In the lab, MgP2O6 (amorphous) shows a refractive index of 1.4974 (at 546.06 nm, melt-quenched glass).
Q: What does HSE06 hybrid DFT give for MgP2O6 (C2/m)?
A: The absorption edge at α = 10 μm⁻¹ is 8.694 eV, the 589 nm reflectivity is 5.400 %, the index of refraction n for 589 nm light is 1.605, the imaginary refractive index (589 nm) is 0.000, the index of refraction n for 193 nm light is 1.741 and the imaginary refractive index (193 nm) is 0.000.